compound  space group  theory  result
V8Al4C3N  P-3m1  r2SCAN  electric field gradient Vzz at N 0.01 ×10²¹ V/m²
Sr3ZnAl4O10  Pca21  r2SCAN  electric field gradient Vzz at Zn -4.63 ×10²¹ V/m²; Zn-site field-gradient asymmetry parameter 0.87; magnitude of CQ(Zn) 13.7 MHz; highest ν_NQR(Zn) 3.69 MHz